SrIn2Sn2 (space group R-3m) / r2SCAN / E_f: -0.29 eV per atom
orthorhombic MnO₃Cl (space group Cmc2₁) / r2SCAN+rVV10 / E_f: -0.97 eV per atom
monoclinic Cu₂SBr₂ (space group C2/m) / r2SCAN / E_f: -0.33 eV per atom
orthorhombic Pd-Ag-Hg compound Pd₃AgHg₂ (space group Cmmm) / r2SCAN / E_f: -0.21 eV per atom
triclinic C₁₂H₈AgN₃O₃S (space group P1̄) / r2SCAN+rVV10 / E_f: -0.04 eV per atom
monoclinic Sm₃Si₂O₆Cl₅ (space group C2/m) / r2SCAN / E_f: -3.08 eV per atom
LiY4Ru3 (space group P4/mmm) / r2SCAN / E_f: -0.29 eV per atom
monoclinic EuNa₂IO₆ (space group P2₁/c) / r2SCAN / E_f: -1.65 eV per atom